{"compound": "WMoGeSi3", "space_group": "Amm2", "system": "(0 1 0) slab, slab thickness = 6.8 Å", "method": "DFT (r2SCAN)", "surface energy [J/m²]": 2.21}
{"compound": "Sn2Si7C", "space_group": "P1", "system": "neutral Si monovacancy (site 1 of 7), 30-atom supercell", "method": "DFT-PBEsol", "remark": "doubtful: the result may have an error that comes from the set-up or the analysis", "average outward displacement of the defect's nearest neighbors [Å]": 0.055}
{"compound": "lutetium orthotantalate", "space_group": "Pc", "method": "SevenNet-0 (machine-learned potential)", "ΔHf [eV atom⁻¹]": -3.30}
{"compound": "SiHfO4", "space_group": "P4/nbm", "system": "(1 0 0) slab, slab thickness = 10.1 Å", "method": "DFT-PBEsol", "surface energy [J/m²]": 0.98}